DFT results

Task: estimate the r²SCAN result for orthorhombic yttrium copper selenide (Y₄CuSe₃) [Cmmm].
Answer: n(Y 4d) per atom summed over filled states 2.2, occupied Y 4d band centre relative to EF -2.77 eV, n(Cu 3d) per atom summed over filled states 9.6, occupied Cu 3d band centre relative to EF -3.28 eV, n(Se 4p) per atom summed over filled states 4.6 and occupied Se 4p band centre relative to EF -4.70 eV

Task: estimate the r²SCAN result for tetragonal Mg-Mo-Rh compound Mg₄MoRh₅ [P4/mmm].
Answer: n(Mo 4d) per atom summed over filled states 5.1, occupied Mo 4d band centre relative to EF -2.93 eV, n(Rh 4d) per atom summed over filled states 8.7 and occupied Rh 4d band centre relative to EF -2.24 eV

Task: estimate the r²SCAN+rVV10 result for monoclinic C₁₀H₁₇Br₂N₃ [P2₁].
Answer: n(Br 4p) per atom summed over filled states 5.7 and centre of gravity of the occupied Br 4p states with respect to the top of the valence band -0.46 eV

Q: What does r²SCAN+rVV10 give for monoclinic Sr₂I₃Br [C2/m]?
A: The n(I 5p) per atom summed over filled states is 5.7, the centre of gravity of the occupied I 5p states with respect to the top of the valence band is -1.02 eV, the n(Br 4p) per atom summed over filled states is 5.8 and the centre of gravity of the occupied Br 4p states with respect to the top of the valence band is -2.40 eV.

Task: estimate the r²SCAN+rVV10 result for triclinic Rb₃H₂I₃ [P-1].
Answer: n(Rb 4p) per atom summed over filled states 6.0, centre of gravity of the occupied Rb 4p states with respect to the top of the valence band -10.00 eV, n(H 1s) per atom summed over filled states 1.0, centre of gravity of the occupied H 1s states with respect to the top of the valence band -5.72 eV, n(I 5p) per atom summed over filled states 5.7 and centre of gravity of the occupied I 5p states with respect to the top of the valence band -0.74 eV

Q: What does r²SCAN+U+rVV10 give for CuPO3F·2H2O [P21/c]?
A: The n(O 2p) per atom summed over filled states is 5.1, the centre of gravity of the occupied O 2p states with respect to the top of the valence band is -3.40 eV, the n(F 2p) per atom summed over filled states is 5.5 and the centre of gravity of the occupied F 2p states with respect to the top of the valence band is -5.23 eV.

Q: What does r²SCAN+rVV10 give for C6H4B2Cl6N2Se [C2/c]?
A: The n(C 2p) per atom summed over filled states is 2.8, the centre of gravity of the occupied C 2p states with respect to the top of the valence band is -4.59 eV, the n(H 1s) per atom summed over filled states is 0.7, the centre of gravity of the occupied H 1s states with respect to the top of the valence band is -5.19 eV, the n(B 2p) per atom summed over filled states is 1.3 and the centre of gravity of the occupied B 2p states with respect to the top of the valence band is -4.50 eV.

Task: estimate the r²SCAN+rVV10 result for monoclinic cesium manganese rhodium sulfide (Cs₂MnRhS₄) [C2/c].
Answer: n(S 3p) per atom summed over filled states 4.7 and centre of gravity of the occupied S 3p states with respect to the top of the valence band -3.20 eV

Task: estimate the r²SCAN result for tetragonal strontium palladium arsenide (SrPd₂As₂) [P4/mmm].
Answer: n(Pd 4d) per atom summed over filled states 9.3, occupied Pd 4d band centre relative to EF -2.96 eV, n(As 4s) per atom summed over filled states 1.7, occupied As 4s band centre relative to EF -11.40 eV, n(As 4p) per atom summed over filled states 3.8 and occupied As 4p band centre relative to EF -3.73 eV

Q: What does r²SCAN give for tetragonal Mo-Cr compound Mo₅Cr₄ [I4/mmm]?
A: The n(Mo 4d) per atom summed over filled states is 5.2, the occupied Mo 4d band centre relative to EF is -2.88 eV, the n(Cr 3d) per atom summed over filled states is 5.0 and the occupied Cr 3d band centre relative to EF is -2.37 eV.

Task: estimate the r²SCAN result for TiRhGa2 [Cmcm].
Answer: n(Ti 3d) per atom summed over filled states 2.8, occupied Ti 3d band centre relative to EF -1.59 eV, n(Rh 4d) per atom summed over filled states 8.4, occupied Rh 4d band centre relative to EF -2.86 eV, n(Ga 4s) per atom summed over filled states 1.0 and occupied Ga 4s band centre relative to EF -7.12 eV

Task: estimate the r²SCAN result for TaNbMo2 [F-43m].
Answer: n(Ta 5d) per atom summed over filled states 3.9, occupied Ta 5d band centre relative to EF -1.97 eV, n(Nb 4d) per atom summed over filled states 4.3, occupied Nb 4d band centre relative to EF -2.01 eV, n(Mo 4d) per atom summed over filled states 5.2 and occupied Mo 4d band centre relative to EF -2.19 eV